Calculated properties

WC gives moissanite-6H (silicon carbide) a theoretical bandgap of 1.93 eV. When it is measured, the band gap is 3.0 eV (6H, indirect). BLYP predicts that IrCuAl6 [P-6m2] has a DOS within ~0.2 eV of EF of 0.332 states/eV per atom.